crystal & symmetry & case & functional & remark & result \\
\hline
SnGe3 & Pmm2, #25 & - & N12 & - & calculated ε(lowest unoccupied) − ε(highest occupied) 0.000 eV \\
Sr2Zn4AlGe3 & P-4m2 & neutral Zn vacancy (site 3 of 3), 30-atom cell, from the pure elements & DFT-HSE06 & doubtful: it includes the strain energy of another functional's geometry & formation enthalpy 0.80 eV \\
Pb2SeTe & R3m, #160 & (11-20) slab, 8.7 Å film & DFT (LDA) & - & valence band maximum below the vacuum level 4.93 eV \\
AuAgC4N4 & P2/c, #13 & As substituting for N (site 2 of 2), 1 in 16 & DFT-HSE06 & - & calculated largest Eg near the Fermi energy 3.638 eV; calculated ε(lowest unoccupied) − ε(highest occupied) 3.638 eV \\
Zr2TiGaC & Cmcm, #63 & - & r²SCAN+D3(BJ)-ATM & - & formation energy per atom -0.76 eV per atom \\
ScNi4As2 & P42/mnm & - & OFR2 & - & DOS near EF (about ±0.4 eV) 0.739 states/eV per atom \\
InAl4As4Sb & R3m & (11-20) surface, 4.1 Å film & DFT (LDA) & doubtful: it includes the strain energy of another functional's geometry & γ_surf 0.64 J/m² \\
Ti4Mo2Si5 & C2/c & Ge substituting for Si (next to 4 Mo, 3 Si and 3 Ti), 1 in 20 & PET-OMat-S (machine-learned potential) & - & energy of substitution 0.45 eV \\
Ag2SnSeTe2 & Cmc21, #36 & - & DFT-HSE06 & doubtful & reciprocal of the direction-averaged inverse hole effective mass 0.854 m_e \\
La2PtSe & P63/mmc & (11-20) surface, 4.1 Å film & vdW-DF2 & - & electron affinity (EA) 3.62 eV \\
orthorhombic CsO4I & - & (001) slab, 14.4 Å film & r²SCAN+rVV10 & - & electron affinity (EA) 4.24 eV \\
Co2NiTe6 & P-31m, #162 & - & r²SCAN+rVV10 & - & lattice constant a 6.569 angstrom; c 5.445 angstrom; D_calc 7.688 g/cm3; average distance from each atom to its closest neighbor 2.538 angstrom; average layer-to-layer distance 5.445 angstrom \\